## HfZrTiO6 [P3m1]
DFT (PBE) results
lattice parameter a: 3.566 Å
cell length c: 8.589 Å
volumetric mass density: 7.261 g cm⁻³
nearest-neighbor distance averaged over all atoms: 2.126 Å

## monoclinic Ti2ZrMoSi4 [Pm], uniaxial strain ε = -1% along [001]
DFT (PBE) results
volume per atom: 15.3 Å³ per atom